First-principles data

crystal	symmetry	functional	result
orthorhombic TlPbI₂Cl	Cmcm	r2SCAN shifted to the HSE06 gap + SOC	long-wavelength refractive index 2.47; ion-clamped dielectric constant 6.11; index of refraction at 589 nm 2.77; long-wavelength birefringence 0.249; Δn(589 nm) 0.426; lowest photon energy with direct absorption coefficient α_dir ≥ 1 μm⁻¹ 2.42 eV
trigonal CoSe	P-3m1	r2SCAN+rVV10 shifted to the HSE06 gap	long-wavelength refractive index 3.17; ion-clamped dielectric constant 10.1; index of refraction at 589 nm 4.58; long-wavelength birefringence 0.694; Δn(589 nm) 2.095; lowest photon energy with direct absorption coefficient α_dir ≥ 1 μm⁻¹ 2.05 eV
monoclinic TlSr₂SbO₆	P2₁/c	r2SCAN shifted to the HSE06 gap	long-wavelength refractive index 2.09; ion-clamped dielectric constant 4.36; index of refraction at 589 nm 2.20; long-wavelength birefringence 0.005; Δn(589 nm) 0.002; lowest photon energy with direct absorption coefficient α_dir ≥ 1 μm⁻¹ 2.87 eV
trigonal Cs₃RbMg₂Br₈	P-3m1	r2SCAN+rVV10 shifted to the HSE06 gap	long-wavelength refractive index 1.64; ion-clamped dielectric constant 2.68; index of refraction at 589 nm 1.66; long-wavelength birefringence 0.030; Δn(589 nm) 0.032; Abbe number 38
ScIn3F6	I4/m	r2SCAN shifted to the HSE06 gap	long-wavelength refractive index 1.96; ion-clamped dielectric constant 3.86; index of refraction at 589 nm 2.07; long-wavelength birefringence 0.017; Δn(589 nm) 0.024; Abbe number 12
orthorhombic NaLiSe	Pnma	r2SCAN shifted to the HSE06 gap	long-wavelength refractive index 2.07; ion-clamped dielectric constant 4.29; index of refraction at 589 nm 2.16; long-wavelength birefringence 0.016; Δn(589 nm) 0.021; Abbe number 16
monoclinic Be₂CoF₆	C2/c	r2SCAN+U shifted to the HSE06 gap	long-wavelength refractive index 1.40; ion-clamped dielectric constant 1.95; index of refraction at 589 nm 1.40; long-wavelength birefringence 0.007; Δn(589 nm) 0.007; Abbe number 100
Fr3Ce(PO4)2	P-3m1	r2SCAN+U shifted to the HSE06 gap	long-wavelength refractive index 1.68; ion-clamped dielectric constant 2.82; index of refraction at 589 nm 1.70; long-wavelength birefringence 0.024; Δn(589 nm) 0.025; Abbe number 68
orthorhombic MgMn₂V₂O₈	Amm2	r2SCAN+U shifted to the HSE06 gap	long-wavelength refractive index 2.08; ion-clamped dielectric constant 4.33; index of refraction at 589 nm 2.17; long-wavelength birefringence 0.076; Δn(589 nm) 0.102; Abbe number 15
monoclinic RbHg₃F₇	C2/m	r2SCAN shifted to the HSE06 gap	long-wavelength refractive index 1.69; ion-clamped dielectric constant 2.86; index of refraction at 589 nm 1.72; long-wavelength birefringence 0.044; Δn(589 nm) 0.053; Abbe number 27
BaLaGaO4	P21/m	r2SCAN shifted to the HSE06 gap	long-wavelength refractive index 1.87; ion-clamped dielectric constant 3.51; index of refraction at 589 nm 1.91; long-wavelength birefringence 0.073; Δn(589 nm) 0.076; Abbe number 40
monoclinic ZnMoO₄	C2/m	r2SCAN shifted to the HSE06 gap	long-wavelength refractive index 2.04; ion-clamped dielectric constant 4.15; index of refraction at 589 nm 2.09; long-wavelength birefringence 0.018; Δn(589 nm) 0.020; Abbe number 28
monoclinic AgIn₅Se₈	C2	r2SCAN+rVV10 shifted to the HSE06 gap	long-wavelength refractive index 2.68; ion-clamped dielectric constant 7.19; index of refraction at 589 nm 2.92; long-wavelength birefringence 0.036; Δn(589 nm) 0.028; lowest photon energy with direct absorption coefficient α_dir ≥ 1 μm⁻¹ 1.24 eV
monoclinic C₃H₅AgOS₂	P2₁/c	r2SCAN+rVV10 shifted to the HSE06 gap	long-wavelength refractive index 2.06; ion-clamped dielectric constant 4.24; index of refraction at 589 nm 2.19; long-wavelength birefringence 0.389; Δn(589 nm) 0.544; Abbe number 8.1
monoclinic CaTeO₄	P2₁/c	r2SCAN shifted to the HSE06 gap	long-wavelength refractive index 1.89; ion-clamped dielectric constant 3.58; index of refraction at 589 nm 1.93; long-wavelength birefringence 0.063; Δn(589 nm) 0.061; Abbe number 33
CaPu2Cl8	C2/m	r2SCAN+rVV10 shifted to the HSE06 gap	long-wavelength refractive index 1.79; ion-clamped dielectric constant 3.22; index of refraction at 589 nm 1.82; long-wavelength birefringence 0.085; Δn(589 nm) 0.091; Abbe number 46
tetragonal CsTl₂ZnCl₅	I4/mcm	r2SCAN+rVV10 shifted to the HSE06 gap	long-wavelength refractive index 1.92; ion-clamped dielectric constant 3.68; index of refraction at 589 nm 1.97; long-wavelength birefringence 0.028; Δn(589 nm) 0.034; Abbe number 25
rhombohedral Rh₃InSnS₂	R-3m	r2SCAN shifted to the HSE06 gap	long-wavelength refractive index 5.42; ion-clamped dielectric constant 29.4; index of refraction at 589 nm 2.70; long-wavelength birefringence 1.642; Δn(589 nm) 0.533; lowest photon energy with direct absorption coefficient α_dir ≥ 1 μm⁻¹ 0.52 eV
monoclinic K₂AgLaBr₆	P2₁/c	r2SCAN+rVV10 shifted to the HSE06 gap	long-wavelength refractive index 1.83; ion-clamped dielectric constant 3.33; index of refraction at 589 nm 1.87; long-wavelength birefringence 0.013; Δn(589 nm) 0.015; Abbe number 28
C8H40N4O16P4	P21/c	r2SCAN+rVV10 shifted to the HSE06 gap	long-wavelength refractive index 1.53; ion-clamped dielectric constant 2.35; index of refraction at 589 nm 1.54; long-wavelength birefringence 0.009; Δn(589 nm) 0.009; Abbe number 86
tetragonal Li₃CrO₄Cl	P4/nmm	r2SCAN shifted to the HSE06 gap	long-wavelength refractive index 1.96; ion-clamped dielectric constant 3.85; index of refraction at 589 nm 2.03; long-wavelength birefringence 0.056; Δn(589 nm) 0.060; Abbe number 19
triclinic Ra(PF₆)₂	P1	r2SCAN+rVV10 shifted to the HSE06 gap	long-wavelength refractive index 1.41; ion-clamped dielectric constant 1.98; index of refraction at 589 nm 1.41; long-wavelength birefringence 0.004; Δn(589 nm) 0.004; Abbe number 140
HgZn2NpO6	P-1	r2SCAN shifted to the HSE06 gap	long-wavelength refractive index 2.05; ion-clamped dielectric constant 4.20; index of refraction at 589 nm 2.11; long-wavelength birefringence 0.214; Δn(589 nm) 0.226; Abbe number 25
monoclinic Ba₂SnOF₆	Cc	r2SCAN shifted to the HSE06 gap	long-wavelength refractive index 1.57; ion-clamped dielectric constant 2.48; index of refraction at 589 nm 1.59; long-wavelength birefringence 0.028; Δn(589 nm) 0.029; Abbe number 75